Crystal & Symmetry & Case & Theory & Remark & Lattice thermal conductivity at 200 K [W/(m K)] & Lattice thermal conductivity at 400 K [W/(m K)] & Lattice thermal conductivity at 600 K [W/(m K)] \\
\hline
3C-SiC & F$\bar{4}$3m, no. 216 & gallium at the silicon position, [defect] = 1×10²⁰ cm⁻³, q = -1, ignoring scattering from mobile carriers & r2SCAN + T-matrix and Boltzmann transport & this method missed its lab check on dopants that give free carriers; the defect's scattering is probably a little low; may not be converged in the phonon mesh & 381 & 196 & 136 \\